First-principles data

Q: What does LDA give for a (111) SrTiO3/SrZrO3 perovskite SL (alternating 3 and 1 cation layers, zero stress, space group P-1, pseudocubic axes with a ≤ b ≤ c) (remark: the same calculation in r2SCAN+rVV10 missed its lab check; omits the quantum motion that keeps real SrTiO3 non-polar)?
A: The soft-mode frequency along a is 90 cm-1, the soft-mode frequency along b is 76 cm-1, the soft-mode frequency along c is 90 cm-1, the soft-mode share of the ionic permittivity along a is 0.10, the soft-mode share of the ionic permittivity along b is 0.20 and the soft-mode share of the ionic permittivity along c is 0.27.

Task: estimate the PBEsol result for CaTiO3 (perovskite) (P1 phase, (001) film, biaxial strain of +1%, a ≤ b in pseudocubic notation) (remark: the same calculation in r2SCAN+rVV10 missed its lab check; functionals disagree on how polar it is; the cell is polar, so this may be a frozen ferroelectric's response; r2SCAN+rVV10 missed a lab check of how strain shifts anatase's soft mode).
Answer: soft-mode frequency along a 80 cm-1, soft-mode frequency along b 80 cm-1, soft-mode frequency along c 115 cm-1, soft-mode share of the ionic permittivity along a 0.52, soft-mode share of the ionic permittivity along b 0.64 and soft-mode share of the ionic permittivity along c 0.31

Q: What does PBEsol give for RP Ca3Hf2O7 ((001) film at -2% biaxial strain, space group Cmc21, the ideal Ruddlesden-Popper cell's axes a ≤ b) (remark: the same calculation in r2SCAN+rVV10 missed its lab check; r2SCAN+rVV10 missed a lab check of how strain shifts anatase's soft mode)?
A: The soft-mode frequency along a is 89 cm-1, the soft-mode frequency along b is 89 cm-1, the soft-mode frequency along c is 76 cm-1, the soft-mode share of the ionic permittivity along a is 0.15, the soft-mode share of the ionic permittivity along b is 0.15 and the soft-mode share of the ionic permittivity along c is 0.22.

Task: estimate the LDA result for TiO2 in the rutile structure with Sn occupying 1 of the Ti sites in 8 formula units (coherent (110) epitaxy on SnO2, film symmetry Cm, indexed on the ideal rutile cell with a ≤ b) (remark: the same calculation in r2SCAN+rVV10 missed its lab check; the cell is polar, so this may be a frozen ferroelectric's response; r2SCAN+rVV10 missed a lab check of how strain shifts anatase's soft mode; undoped rutile TiO2 comes out much too soft).
Answer: soft-mode frequency along a 50 cm-1, soft-mode frequency along b 50 cm-1, soft-mode frequency along c 104 cm-1, soft-mode share of the ionic permittivity along a 0.16, soft-mode share of the ionic permittivity along b 0.16 and soft-mode share of the ionic permittivity along c 0.16

Q: What does r2SCAN+rVV10 give for SrTiO3 (perovskite) ((110) film clamped to the lattice of LaNiO3, space group Imm2, pseudocubic axes a ≤ b) (remark: this method missed its lab check; functionals disagree on whether it's polar; the cell is polar, so this may be a frozen ferroelectric's response; r2SCAN+rVV10 missed a lab check of how strain shifts anatase's soft mode; omits the quantum motion that keeps real SrTiO3 non-polar)?
A: The soft-mode frequency along a is 44 cm-1, the soft-mode frequency along b is 44 cm-1, the soft-mode frequency along c is 158 cm-1, the soft-mode share of the ionic permittivity along a is 0.77, the soft-mode share of the ionic permittivity along b is 0.77 and the soft-mode share of the ionic permittivity along c is 0.18.

Task: estimate the PBEsol result for SrHfO3 (perovskite) (biaxially strained (001) film, ε = +2%, Pnma structure, pseudocubic axes a_pc ≤ b_pc) (remark: the same calculation in r2SCAN+rVV10 missed its lab check; r2SCAN+rVV10 missed a lab check of how strain shifts anatase's soft mode).
Answer: soft-mode frequency along a 109 cm-1, soft-mode frequency along b 109 cm-1, soft-mode frequency along c 114 cm-1, soft-mode share of the ionic permittivity along a 0.28, soft-mode share of the ionic permittivity along b 0.28 and soft-mode share of the ionic permittivity along c 0.34

Q: What does LDA give for perovskite PbTiO3 ((001) film at +3% biaxial strain, space group Amm2, pseudocubic axes a ≤ b) (remark: the same calculation in r2SCAN+rVV10 missed its lab check; functionals give different space groups; the cell is polar, so this may be a frozen ferroelectric's response; r2SCAN+rVV10 missed a lab check of how strain shifts anatase's soft mode)?
A: The soft-mode frequency along a is 49 cm-1, the soft-mode frequency along b is 49 cm-1, the soft-mode frequency along c is 72 cm-1, the soft-mode share of the ionic permittivity along a is 0.88, the soft-mode share of the ionic permittivity along b is 0.88 and the soft-mode share of the ionic permittivity along c is 0.74.

Task: estimate the r2SCAN+rVV10 result for perovskite SrZrO3 ((001) film at +1% biaxial strain, space group Pnma, pseudocubic axes a ≤ b) (remark: this method missed its lab check; r2SCAN+rVV10 missed a lab check of how strain shifts anatase's soft mode).
Answer: soft-mode frequency along a 135 cm-1, soft-mode frequency along b 135 cm-1, soft-mode frequency along c 116 cm-1, soft-mode share of the ionic permittivity along a 0.21, soft-mode share of the ionic permittivity along b 0.21 and soft-mode share of the ionic permittivity along c 0.22